Simulation summary

When bis(cyclopentadienyl)cobalt adsorbed on a full inhibitor layer of butanethiol (bound by BuSH → C4H9S* + ½ H2; 6.1 per nm²), less one molecule per cell, on bare Cu(111) (1.48 nm² cell) is calculated with r²SCAN+rVV10, the shortest distance from the molecule's C to the surface's Cu is 3.00 Å, the height of the precursor's Co above the undisturbed layer's top heavy atom is -2.5 Å and the net Bader charge of the adsorbed molecule is 0.20 e.